Computed values

crystal, space group, system, functional, remark, result
Mg3BiN, Pm-3m, Bi on N's site, r²SCAN with HSE06 band edges, -, ε(0/+1) − E_v 0.23 eV; donor ionization energy (0/+1) 1.03 eV
bixbyite In2O3, Ia-3, "Ru on In's site, site 8a at 0 0 0", HSE06, -, ε(+1/+2) − E_v 1.23 eV; E_c − ε(+1/+2) 1.36 eV; ε(0/+1) − E_v 2.31 eV; donor ionization energy (0/+1) 0.28 eV
NdB3O6, C2/c, "point defect Si_B, Wyck. 8f, x/a = 0.23, y/b = 0.43, z/c = 0.08", DD-RSH-CAM, 4f levels left out, ε(-1/+1) − E_v 6.32 eV; E_c − ε(-1/+1) 3.26 eV
β-KBH4, -, point defect V_K, r²SCAN with HSE06 band edges, -, ε(-1/+1) − E_v 2.87 eV; E_c − ε(-1/+1) 4.53 eV
Ba2HfO4, I4/mmm, K on Ba's site, DD-RSH-CAM, -, ε(0/+1) − E_v 1.30 eV; donor ionization energy (0/+1) 4.79 eV; acceptor ionization energy (-1/0) 1.74 eV; E_c − ε(-1/0) 4.35 eV
Mg6CdZnO8, P4/mmm, point defect In_Cd, r²SCAN with HSE06 band edges, further charges may be stable, ε(0/+1) − E_v 2.94 eV; donor ionization energy (0/+1) 0.02 eV
NaBaP3O9, P2_12_12_1, point defect H_i, r²SCAN with HSE06 band edges, -, ε(-1/+1) − E_v 3.97 eV; E_c − ε(-1/+1) 3.48 eV
BaMg5Bi4, P-3m1, point defect Mg_i, r²SCAN+rVV10 with HSE06 band edges, further charges may be stable, ε(+1/+2) − E_v 0.56 eV; E_c − ε(+1/+2) 0.03 eV; ε(0/+1) − E_v 0.58 eV; donor ionization energy (0/+1) 0.01 eV
NaW2O5(AsO4), P2_12_12_1, point defect Pm_Na, DD-RSH-CAM, further charges may be stable; 4f levels left out, ε(+1/+2) − E_v 3.82 eV; E_c − ε(+1/+2) 0.86 eV
CuAu-ordered CuAlS2, -, point defect Mg_Cu, r²SCAN with HSE06 band edges, further charges may be stable, ε(-1/+1) − E_v 2.66 eV; E_c − ε(-1/+1) 0.09 eV
Zn3WN4, Pmn21, interstitial W, r²SCAN with HSE06 band edges, -, ε(+2/+3) − E_v 1.68 eV; E_c − ε(+2/+3) 2.17 eV; ε(+1/+2) − E_v 2.14 eV; E_c − ε(+1/+2) 1.70 eV; ε(0/+1) − E_v 2.63 eV; donor ionization energy (0/+1) 1.21 eV
CsOH·2H2O, Pca21, Pr on Cs's site, DD-RSH-CAM, further charges may be stable; 4f levels left out, ε(+1/+2) − E_v 7.44 eV; E_c − ε(+1/+2) 1.98 eV; ε(0/+1) − E_v 7.60 eV; donor ionization energy (0/+1) 1.82 eV